With HISS, we obtain for defect complex V_O + 2 F near the heterointerface of an amorphous HfO2 film on amorphous In2O3 (0.6 Å into the a-In2O3 from interface 1) (remark: one site in one model; the same calculation in HSE06 missed its lab check) a trap energy ET − EV for the +2/0 transition, with respect to the a-In2O3 valence band of 1.34 eV.